DFT results

Formula & Space group & Case & Theory & Mean density of states in a window of roughly ±0.2 eV centred on E$_F$ [states/eV per atom] \\
\hline
Au & Im-3m & (111) surface, 8.4 Å film & GGA-PBEsol & 0.372 \\